Simulation summary

Compound  Symmetry  Theory  Result
Rb2CaBrClI2  Immm, #71  GGA-PBEsol  mean electronic relative permittivity 3.062; long-wavelength refractive index (mean over directions) 1.750
In3GaN2SbP  Cm, #8  HSE  calculated band gap 0.00 eV
SrIrNiZn  R3m, #160  HSE  calculated band gap 0.00 eV
Sr2Zr3O8  C2/m, #12  HSE06+BSE  binding energy of the lowest direct exciton 0.939 eV; energy of the lowest bright exciton 4.863 eV; refractive index at 589 nm with excitons 2.034